First-principles data

ωB97X-D3(BJ) gives gaseous RuF3(NH2)⁺ (doublet, cation of: amidotrifluororuthenium) a largest fluorine–ruthenium–nitrogen bond angle of 109 °.